| Formula | Space group | Theory | Lowest optical phonon at the zone centre (negative if imaginary) [cm⁻¹] |
|---|---|---|---|
| SnHfS2Se2 | P2/m, No. 10 | MACE-MPA-0+D3(BJ) (machine-learned potential) | 55.92 |
| RuNiSi4 | P4/mmm | GGA-PBE | 123.6 |